First-principles data

[hybrid DFT (HSE06)] bixbyite O₃Y₂, bismuth replacing yttrium, on the Y site with 6 O neighbours at a mean 2.28 Å, net spin 0 μB at charge -2 and 1 μB at charge -3, in a metastable form at charge -3 (remark: one charge is never the lowest (negative U); one charge would lose its carrier to a band; the host also self-traps holes; such values missed their lab check): emission width at 0 K (hole capture at charge -3) = 0.50 eV
[one-shot HSE06 on r2SCAN+rVV10 orbitals and geometries] free-standing (001) slab of polar orthorhombic (Pca21) ZrO₂ with 6 cation layers, polar axis c, with 1 × (NH2⁻ added on the positive face and H⁺ added on the negative face) per 27 Å² cell (remark: not checked against measurements; rough, as the bare film leaves this phase): energy change from the bare film (per pair of charges put on the faces, taking up NH3, negative if favorable) = 0.186 eV
[r2SCAN+rVV10] bare Si(001)-2×1 surface, reaction Ge2H6(g) → Ge2H5* + H* (dissociative adsorption) at neighbouring atoms of two dimers in one row (bare Ge and bare Ge), 2.36 nm² cell: zero-point correction to the activation barrier (from the adsorbed state) = -0.03 eV, zero-point correction to the adsorption energy before reaction = -0.02 eV
[DFT (r2SCAN)] rutile GeO₂ (P4₂/mnm), interstitial sulfur, in the lowest form on its migration path (remark: a rival form or path lies close; not checked against measurements): lowest principal value of the elastic dipole (positive if it expands the crystal) (charge +2, Fermi level at the valence band top) = 26.6 eV, middle principal value of the elastic dipole (positive if it expands the crystal) (charge +2, Fermi level at the valence band top) = 30.5 eV, highest principal value of the elastic dipole (positive if it expands the crystal) (charge +2, Fermi level at the valence band top) = 38.3 eV
[r2SCAN+rVV10] amorphous Al₂O₃ slab bearing 7.2 OH per square nanometer of surface, band of the Al-O stretch of OH bonded to Al (mixed with the motion of the slab's own bonds; the higher in wavenumber of 2 such; one mode per cell) at the reacting site before the step O-H* + HfCl4 → O-HfCl3* + HCl, 1.1 nm² cell (remark: such values missed their lab check in r2SCAN+rVV10; one small patch, and a learned potential made the glass; other bonds also changed, which the equation doesn't show): harmonic wavenumber = 836 cm-1
[ωB97M-V/SMD//B3LYP-D4] first transition state in the aqueous cleavage of the Si-O bond of Si(OH)3-OH by H3PO4, 2 further explicit waters, etchant at 1 mol/L, associative path; at this point: Si-O forms: Si-O Wiberg bond order (bond to the leaving group) = 0.67, intrinsic atomic orbital charge on the central Si = 1.91 e, intrinsic atomic orbital charge on the leaving O = -0.87 e, Si-O Wiberg bond order (forming bond) = 0.27
[RPBE on r2SCAN geometries] tetragonal Al₃Nb (I4/mmm), Au dissolved, rich limits set by the pure elements or spontaneous vacancies, ignoring other compounds (remark: the same calculation in r2SCAN missed its lab check): equilibrium activation energy of diffusion by Al vacancies, from its most stable site (Nb-rich) = 3.12 eV, equilibrium activation energy of diffusion by Al vacancies, from its most stable site (Al-rich) = 3.75 eV
[hybrid DFT (HSE06)] H_i near the a-La₂O₃/a-SiO₂ interface, 2.8 Å into the amorphous La2O3 from interface 1, bonded to 1 La + 1 O at charge +1, bonded to 4 La at charge -1 (remark: one site in one model): net spin moment (charge state +1) = 0.00 μB, length of the H atom's shortest bond, to O (charge state +1) = 0.969 Å, intrinsic atomic orbital (IAO) charge of the H atom (charge state +1) = 0.35 e
[HSE06 ΔSCF] amorphous HfO₂ film on amorphous InGaZnO₄, Hf atom (bonded to 7 O at 1.99 to 2.43 Å; 4.0 Å from the defect's centre; 0.4 Å into the amorphous HfO2 from the interface) at a Ga vacancy with added 2 H (charge +2; spin moment 1 μB; 2.3 Å into the amorphous InGaZnO4 from the interface) in a stack (remark: atoms' shifts narrowly missed their lab check; one small model of the interface; the mean of any spin-split line; includes a wider rearrangement of the stack; atoms move off their sites; the frozen core made Hf's shifts 21% too large in test molecules): core-level Hf 4f binding-energy shift (relative to the mean line inside the amorphous HfO2 without the defect) = 0.72 eV
[DFT (r2SCAN)] In-Ga-Zn oxide (amorphous, 1:1:4 metal atomic ratio), O atom (bonded to 1 In and 2 Ga; 3.58 Å from the defect) at interstitial H (charge -1; as H on metal; nearest metals Zn at 1.8 Å, Ga at 1.8 Å, Zn at 2.2 Å, Zn at 2.5 Å and Zn at 2.7 Å) (remark: such values missed their lab check; a learned potential made the glass; usually not the lowest form at this charge): quadrupole coupling C_Q of ¹⁷O = 4.99 MHz, field-gradient asymmetry η = 0.14
[ωB97M-V/SMD//B3LYP-D4] H₃PO₄-mediated Ge–O bond scission in the GeO₂ model cluster Ge(OH)₃-OGe(OH)₃ in water, 6 further explicit waters, etchant at 1 mol/L, associative path (remark: this method missed its lab check; B3LYP-D4 and ωB97M-V disagree, so the saddle may be misplaced): gas-phase electronic part of the Gibbs energy barrier at 25 °C = 30.7 kJ/mol, continuum solvation part of the Gibbs energy barrier at 25 °C = -81.1 kJ/mol, zero-point part of the Gibbs energy barrier at 25 °C = 20.8 kJ/mol, thermal enthalpy part of the Gibbs energy barrier at 25 °C = -7.8 kJ/mol, entropic (-TΔS) part of the Gibbs energy barrier at 25 °C = 77.9 kJ/mol
[DFT (r2SCAN)] amorphous In-Zn oxide (In:Zn = 2:1), O atom (bonded to 4 In; 3.00 Å from the defect) at an O vacancy (charge 0; the missing O was bonded to 3 In and 1 Zn; nearest metals In at 1.2 Å, In at 2.2 Å, In at 2.4 Å, Zn at 2.6 Å and In at 3.6 Å) (remark: such values missed their lab check; a learned potential made the glass; it may ionize in a larger cell): quadrupole coupling C_Q of ¹⁷O = -2.05 MHz, field-gradient asymmetry η = 0.40
[ωB97X-D3(BJ)] gas-phase abstraction Mo((CH3)3CN)2(N(CH3)2)2 + CH3 → Mo(CH3C(CH2)(CH3)N)((CH3)3CN)(N(CH3)2)2 + CH4 (remark: a species has a lower, rearranged form): Hirshfeld charge on the Mo in the first product = 0.76 e
[DFT (r2SCAN)] amorphous In-Ga oxide (In:Ga = 2:1), O atom (bonded to 3 In and 1 Ga; 3.44 Å from the defect) at interstitial H (charge -1; as a hydroxyl; nearest metals In at 2.6 Å, In at 2.6 Å, In at 2.8 Å, In at 2.9 Å and In at 3.3 Å) (remark: such values missed their lab check; a learned potential made the glass; metals trap two of the electrons, and in HSE06 such forms are almost never as stable as charge +1): quadrupole coupling C_Q of ¹⁷O = 2.80 MHz, field-gradient asymmetry η = 0.13
[HSE06 on r2SCAN geometries] In-Ga-Zn oxide (amorphous, 1:3:6 metal atomic ratio), O atom (bonded to 1 In, 1 Ga and 1 Zn; 2.88 Å from the defect) at an O vacancy holding two H (charge 0; as two H on metals; the missing O was bonded to 2 Ga and 1 Zn; nearest metals Ga at 1.8 Å, Ga at 1.9 Å, Zn at 2.5 Å, Ga at 2.6 Å and Zn at 3.2 Å) (remark: such values missed their lab check; a learned potential made the glass): quadrupole coupling C_Q of ¹⁷O = 4.91 MHz
[finite-field PBEsol] H-terminated Ge(110) (apart from the reaction site), those unreacted Ge-H bonds that were held in place (8 per cell) around the step H2S(g) → SH* + H* (at two bonded surface atoms (bare Ge and bare Ge)), 1.4 nm² cell (remark: not checked against measurements; the product may have lower forms; each bond is taken as a local mode): summed infrared intensity of their stretches (after the step, field normal to the surface) = 110 km/mol
[RPBE on r2SCAN geometries] PtAl2 (Fm-3m), Ir migration by the vacancy mechanism, on Al's site, paired with a vacancy of Al (remark: not checked against measurements): solute-vacancy binding energy (positive if they attract) = 1.00 eV
[r2SCAN ΔSCF on r2SCAN+rVV10 geometries] GaN(101̄0) with coadsorbed NH₂ and H, one on each first-layer Ga and N atom, respectively, O atom (bonded to Mo; accepting an H bond from N; one of 2 alike) of intact adsorbed MoO2Cl2, coverage 1.01 per nm² (remark: its lab check passed, but had no case like this; less sure, as electrons probably drifted into a level that the hole pulls down): core-level O 1s binding energy (from the vacuum level of the adsorbate-free surface, calibrated to one measured line) = 534.77 eV
[PBEsol on HSE06 geometries] monoclinic HfO₂, scandium–silicon defect pair (Sc_Hf–Si_Hf), charge 0, spin 1/2, about C1 symmetry, nucleus: O with 1 Si at 1.83 Å and 2 Hf at 2.11 Å, 2.48 Å from the atom with the most spin (remark: a lower, rearranged state exists): isotropic ¹⁷O hyperfine coupling a = -2.75 MHz, axial ¹⁷O hyperfine coupling b (A∥ = a + 2b) = -4.90 MHz, quadrupole coupling eQVzz/h of ¹⁷O = -2.54 MHz, net spin on the atom (in its Voronoi cell) = 0.029 electrons
[r2SCAN on r2SCAN+rVV10 geometries] bare Al(111) slab, N atom (bonded to 2 C, and to Al of the surface; one of 2 alike) of intact adsorbed Sn(NMe2)4, coverage 0.91 per nm² (remark: partly dissociated, with a bond stretched by over 18%; at best metastable, as a reacted form is lower): Bader charge of N (ground state) = -1.42 e, Bader charge of N (with the core hole, counting its charge) = -1.30 e, adsorbate's gain of Bader electrons with the core hole (which overstates the charge transfer) = 0.54
[PBEsol ΔSCF on r2SCAN+rVV10 geometries] bare W(110) slab, C atom (bonded to H, 2 C and Ru; C-C 1.44 to 1.47 Å, C-Ru 2.24 Å) of intact adsorbed (benzene)(1,3-cyclohexadiene)ruthenium, coverage 0.88 per nm² (remark: not checked against measurements; partly dissociated, with a bond stretched by over 18%): core-level C 1s binding-energy shift (relative to C bonded to H, 2 C and Ru in gaseous Ru(C6H6)(chd), 1.42, 1.43 and 2.13 Å from its heavy neighbours, after adding the adsorbate-free surface's work function) = -0.47 eV
[PBE0-D3(BJ)//ωB97X-D3(BJ)] gas-phase abstraction Co(EtCp)2 + CH3 → Co(cyclo[C(CHCH3)CHCHCHCH])(EtCp) + CH4 (remark: the same calculation in ωB97M-V missed its lab check on activation energies): activation enthalpy at 298 K (from separated reactants, triplet path) = 13.9 kJ/mol
[hybrid DFT (HSE06)] 3C-CSi (F4̄3m), aluminum–aluminum defect pair (Al_Si–Al_Si), 3C polytype, charge -1, spin 1/2, about C2v symmetry, nucleus: Al with 4 C at 1.96 to 2.01 Å, part of the defect, 2.01 Å from the atom with the most spin, mean of 2 alike (remark: the isotropic part lacks core polarization): principal ²⁷Al hyperfine value (smallest in size) = -11.1 MHz, principal ²⁷Al hyperfine value (middle in size) = -38.9 MHz, principal ²⁷Al hyperfine value (largest in size) = -40.5 MHz
[rev-vdW-DF2] solid CaMg(hmds)4, molecular crystal, space group P-1, 2 formula units per primitive cell, an ordered model of a disordered crystal: density = 1.095 g/cm³
[PBEsol on rescaled r2SCAN geometries] Pt2Al3 (P-3m1), free-standing 1.25 nm diameter [0001] nanowire, 40 atoms per repeat, as Al24Pt16, 300 K, current along the wire (remark: not checked against measurements): ballistic conductance = 7.11 G₀, ballistic conductance per cross-sectional area = 0.450 ×10¹⁵ S/m², ratio to the bulk's ballistic conductance per area = 1.36, ratio to the bulk's conductivity (at the same constant relaxation time) = 0.667
[harmonic transition-state theory on rev-vdW-DF2] CCHCHCHCHC* → CCHCHCHCC* + H* on Ir(111) already carrying 3.9 × 10¹⁴ N adatoms/cm², 1.03 nm² cell (remark: this method missed its lab check on clean surfaces' barriers): log10 of the backward rate constant in s⁻¹ (300 °C, per site at unit coverages) = 3.4
[r2SCAN+rVV10] α-cristobalite SiO₂(101) with a single-silanol density of 4.9 nm⁻², band of the O-H stretch of weakly hydrogen-bonded OH bonded to Si (the lower in wavenumber of 2 such; one mode per cell) at the reacting site before the step Zr-O-H* + HfCl4 → Zr-O-HfCl3* + HCl (earlier: ZrCl4 binds at O-H and loses Cl as HCl, then H2O replaces the grafted group's Cl with OH, releasing HCl (three times)), 1.6 nm² cell (remark: not checked against measurements): infrared intensity (per cell, field normal to the surface) = 16 km/mol
[RPBE] tungstenite (S₂W) (P6₃/mmc), nitrogen–tantalum defect pair (N_S–Ta_W), 2H polytype, at the measured lattice, charge 0, Cs symmetry, local vibrational mode: the 2nd highest of 4, mainly a stretch of Ta-N: harmonic wavenumber = 592 cm-1
[optB88-vdW on rev-vdW-DF2 geometries] unmodified RuAl (110) surface, ordered monolayer of the amine C12H27N (R-NH2 → RNH2*, R = dodecyl), 5.32 molecules per nm², 2 per cell (remark: this kind of calculation missed its lab check; r2SCAN+rVV10's magnetism here may be an artefact; such changes were mostly too negative; noisy by about 0.05 eV; its size may be too small, as electrons may leak into the layer): change in work function on coating = -3.17 eV
[BEEF-vdW + harmonic transition-state theory on rescaled rev-vdW-DF2 geometries and vibrations] diffusion of F toward the bulk at the Si/Ti-terminated Ti₅Si₃(0001) surface, the most weakly bound atom of an adsorbed layer of 4.2 F atoms/nm² (2 per cell), with the others left on the surface, from its most stable site up to 2.15 Å deep to that 2.15 to 4.3 Å deep (remark: not checked against measurements; run without spin, though it may be magnetic): log10 of the rate constant in s⁻¹ (200 °C) = -4.4, log10 of the rate constant in s⁻¹ (300 °C) = -1.4, log10 of the rate constant in s⁻¹ (400 °C) = 0.7
[DD-PBE0 on HSE06 geometries] HfSiO4 (I41/amd), B on Si's site next to N on O's site, charge -1, spin 1/2, about Cs symmetry, nucleus: Hf with 7 O at 2.12 to 2.30 Å and 1 N at 2.18 Å, 2.18 Å from the atom with the most spin (remark: the isotropic part lacks core polarization): isotropic ¹⁷⁷Hf hyperfine coupling a = -26.1 MHz, axial ¹⁷⁷Hf hyperfine coupling b (A∥ = a + 2b) = 1.34 MHz
[HSE06 on r2SCAN+rVV10 geometries] Sn-doped layered hexagonal ZnO with charge-compensating cation vacancies (Sn on 2.08%, vacancies on 2.08% of cation sites), layers held flat, stress-free, one quasi-random Zn46SnO48 cell (remark: this method missed its lab check): calculated band gap (counting any defect levels) = 2.71 eV